Simulation summary

trigonal Mg$_{4}$H$_{2}$O$_{5}$ [P$\bar{3}$m1, No. 164], two-dimensional structure, 1 layer thick; LDA; electron affinity χ: 1.2 eV
Ba2PtH6 [Cmce], (110) surface, 8.2 Å film; AM05; electron affinity χ: 1.3 eV
rhombohedral InGaO$_{3}$(0001) [R$\bar{3}$, No. 148], film thickness 9.3 Å; LDA; electron affinity χ: 4.7 eV
CuPt-ordered Ga$_{2}$PAs(11$\bar{2}$0), film thickness 6.0 Å; PBEsol+D3; electron affinity χ: 5.0 eV
orthorhombic HfTiO$_{4}$(110) [Pmc2$_{1}$, No. 26], film thickness 3.6 Å; PBEsol; electron affinity χ: 3.6 eV
Hg2P3Cl [C2/c], (001) surface, 11.2 Å film; PBE0@PBE; electron affinity χ: 4.6 eV
rutile SnO2 [P42/mnm], (100) surface, 7.2 Å film; HSE06@PBE; electron affinity χ: 6.4 eV [experiment: SnO2 (P42/mnm): electron affinity = 4.8 eV]
monoclinic Hf$_{2}$TiS$_{6}$ [C2/m, No. 12], two-dimensional structure, 2-layer; r2SCAN; electron affinity χ: 5.7 eV
4H-Ge(10$\bar{1}$0), 13.9 Å thick hydrogen-passivated film; r2SCAN; electron affinity χ: 3.6 eV
hexagonal CsCaBr$_{3}$(10$\bar{1}$0) [P6$_{3}$/mmc, No. 194], film thickness 20.0 Å; RPBE; electron affinity χ: 1.5 eV
AlBAs$_{2}$, (11$\bar{2}$0) thin film, parent-cubic {110} orientation, with a thickness of about 9 Å; LAK; electron affinity χ: 4.4 eV
monoclinic MgPb$_{3}$I$_{8}$ [P2/m, No. 10], two-dimensional structure, 2-layer; PBE0@PBE; electron affinity χ: 3.0 eV
Ga3NAs2 [Imm2], (100) surface, 5.6 Å film; PW91; electron affinity χ: 4.5 eV
rhombohedral Sb$_{2}$Se$_{3}$ [R$\bar{3}$m, No. 166], two-dimensional structure, 2-layer; r2SCAN+rVV10; electron affinity χ: 4.9 eV [experiment: Sb2Se3 (Pnma): electron affinity = 4.15 eV]
orthorhombic CdZnO$_{2}$(010) [Pmc2$_{1}$, No. 26], film thickness 12.1 Å; PBE; electron affinity χ: 5.0 eV
orthorhombic Nb$_{2}$AsP(010) [Imm2, No. 44], film thickness 3.4 Å; PW91; electron affinity χ: 4.9 eV